Calculated properties

* bare CoSi2(111), ending in a Si-Co-Si trilayer, ordered monolayer of the carboxylic acid C7H6O2 (R-COOH → RCOO* + ½ H2, R = phenyl): rev-vdW-DF2 (remark: this kind of calculation missed its lab check) packing density with the lower energy per molecule (3.28 vs. 4.1) 4.10 molecules/nm²